{"formula": "γ′-Ni3Al", "sg": "Pm-3m", "measured": "Debye temperature 438 K (single crystal, from elastic constants, from elastic moduli, Leibfried method)", "xc": "revPBE", "vL [km/s]": 6.25, "transverse elastic wave velocity [km/s]": 3.40, "characteristic Debye temperature Θ [K]": 491}
{"formula": "monoclinic Ag2MoI4O14", "sg": "C2/c", "xc": "PBEsol", "ΔEf [eV per atom]": -0.6}
{"formula": "B1 NaBr", "measured": "bulk modulus 20 GPa (298 K)", "xc": "RPBE", "incompressibility [GPa]": 16}
{"formula": "perovskite KCoF3", "sg": "Pm-3m", "xc": "r2SCAN0", "remark": "the highest polar mode's", "ωTO(Γ) [cm⁻¹]": 226}